DFT results

MACE-MPA-0 (machine-learned potential) gives NaLaTi2O6 in No. 123 (remark: without LO-TO splitting) an ω_max(Γ) of 781 cm-1.
DFT (LDA) predicts that Sr2Pt3Ag4 in No. 69 (remark: doubtful: it includes the strain energy of another functional's geometry) has a heat of formation of -0.43 eV/atom.
rVV10 gives C10H4N2S2 in P-1 (at 2 GPa) a computed band gap E_g of 1.39 eV.
TASK predicts that SiCl4 in No. 217 (at p = 1 GPa) has a reciprocal of the direction-averaged inverse hole effective mass of 2.057 m₀ and a median photon energy hν for optical transitions of 12.75 eV.
HISS predicts that MgZnSn2Sb4 in No. 82 has an average volume per atom of 32.6 A^3/atom.
DFT (r2SCAN) gives Mn2CdGa in No. 123 an electronic DOS in a window of about ±0.2 eV centered on the Fermi energy of 0.561 states/eV per atom, an average v_F of 4.772 10⁵ m/s, an electron spin polarization in an energy window around E_F of -46.12 % and a largest atomic spin magnetic moment of 3.793 μB.
DFT (PBEsol) predicts that Cd6Cu in No. 148 (remark: doubtful: it relaxed to a cell whose proportions differ from the given one's by over 8%) has a min. optical phonon freq. at Γ (imag. as negative) of 34.15 cm-1.
DFT (PBEsol) gives Li2PbF6 in No. 162 (remark: doubtful) a reciprocal of the direction-averaged inverse hole effective mass of 5.655 m₀.
TPSS predicts that LuVF6 in No. 225 has an electron spin polarization in an energy window around E_F of 100 % and a largest atomic spin magnetic moment of 1.837 μB.
r²SCAN+D3(BJ) gives C2H4P4 in No. 9 (at p = 1.5 GPa) a min. optical phonon freq. at Γ (imag. as negative) of 23.78 cm-1.
DFT (LDA) gives CsRbBr2I4 in No. 166 an electron effective mass of 0.53 m₀.
AM05+U+SOC predicts that Eu2HgSeTe2 in I4/mmm has an electronic DOS in a window of about ±0.2 eV centered on the Fermi energy of 0.533 states/eV per atom, a largest atomic spin magnetic moment of 6.679 μB and a highest atom-resolved orbital moment m_L in absolute value of 0.041 μB.